DFT results

## bare W(110) surface, surface W atom (bonded to 10 W, and to O of the adsorbate; level with the adsorbate-free surface's top heavy atom; one of 4 alike) beside reacted O2 (split into 2 × O (on W)), adsorbed at an areal density of 0.88/nm²
RPBE ΔSCF on r2SCAN+rVV10 geometries results
remark: its lab check passed, but had no case like this; other products may be lower
W 4f7/2 core-level binding energy (CLBE, Fermi-level reference, aligned to one measured peak): 31.41 eV
W 4f7/2 chemical shift referenced to the substrate's own W 4f7/2 line: 0.02 eV